{"compound": "orthorhombic PdNiGeSi", "space_group": "Pmn2₁", "system": "(001) plane strained biaxially by +1.5%", "method": "PBE", "DOS within ~0.2 eV of EF [states/eV per atom]": 0.274, "E(ε) − E(0) [meV per atom]": 4.146, "mean biaxial stress (tension positive) [GPa]": 3.033}
{"compound": "hexagonal ScC₂", "space_group": "P6/mmm", "system": "in the ScB₂ lattice", "method": "PBE", "DOS within ~0.2 eV of EF [states/eV per atom]": 0.508, "mean Fermi speed [10⁵ m/s]": 5.835}
{"compound": "cubic PtPdSi", "space_group": "F-43m", "system": "uniaxially strained by +3% along [001], zero transverse strain", "method": "r²SCAN", "DOS within ~0.2 eV of EF [states/eV per atom]": 0.397, "mean Fermi speed [10⁵ m/s]": 7.382, "E(ε) − E(0) [meV per atom]": 5.210, "stress along the uniaxial loading direction (positive for tension) [GPa]": 4.384}
{"compound": "orthorhombic WPt", "space_group": "Pmma", "method": "r²SCAN", "DOS within ~0.2 eV of EF [states/eV per atom]": 0.574, "mean Fermi speed [10⁵ m/s]": 4.412}
{"compound": "B20 MnSi", "method": "PBEsol", "DOS within ~0.2 eV of EF [states/eV per atom]": 0.672, "spin polarisation of the electronic states near the Fermi level [%]": -43.00, "largest local spin magnetic moment μ_spin [μB]": 0.957, "experiment": "ordered moment 0.4 μB (B20, for Mn, approximate, low-temperature helical phase)"}
{"compound": "orthorhombic NbSnO₄", "space_group": "Cmmm", "method": "PBEsol", "DOS within ~0.2 eV of EF [states/eV per atom]": 0.262}
{"compound": "trigonal TiMoS₃Se", "space_group": "P3m1", "method": "PBE", "remark": "doubtful", "DOS within ~0.2 eV of EF [states/eV per atom]": 0.184}
{"compound": "cubic Ni₂ZnPb", "space_group": "Fm-3m", "method": "revPBE", "DOS within ~0.2 eV of EF [states/eV per atom]": 0.605, "mean Fermi speed [10⁵ m/s]": 5.317}
{"compound": "hexagonal MoP", "system": "pressure: 10 GPa", "method": "PBEsol", "DOS within ~0.2 eV of EF [states/eV per atom]": 0.354, "mean Fermi speed [10⁵ m/s]": 6.712}
{"compound": "In7Sn", "space_group": "P-6m2", "method": "TPSS", "remark": "doubtful", "DOS within ~0.2 eV of EF [states/eV per atom]": 0.512}
{"compound": "orthorhombic Si₄C₃Ge", "space_group": "Amm2", "system": "-1% [001] uniaxial strain", "method": "r²SCAN+D3(BJ)", "DOS within ~0.2 eV of EF [states/eV per atom]": 0.091}
{"compound": "orthorhombic ZrTiSi₂", "space_group": "Pmc2₁", "method": "LDA", "DOS within ~0.2 eV of EF [states/eV per atom]": 0.300}